First-principles data

AlN(10-10) with coadsorbed NH2 and H, one on each first-layer Al and N atom, respectively, C atom (in C9H17N2Zr; bonded to 3 H and N; one of 4 alike) of the adsorbed product of the step N-H* + ZrCp(NMe2)3 → N-Zr(C5H5)(NMe2)2* + HNMe2, surface concentration Γ = 1.08 nm⁻²; r²SCAN+rVV10 (remark: the product may have lower forms); minimum C–H bond length 1.09 Å; d_max(C–H) 1.10 Å; r(C-N) 1.45 Å; z − z(top heavy atom of the adsorbate-free surface) 3.9 Å